Computed values

Crystal & Space group & Method & Energy above hull [meV/atom] & Cohesive energy [eV/atom] & Density [g/cm³] & Formation energy with spin-orbit coupling [eV/atom] \\
\hline
Na$_2$Ca$_2$OsO$_6$ & C2/m, #12 & r2SCAN meta-GGA & 60 & 4.97 & 4.44 & -2.114 \\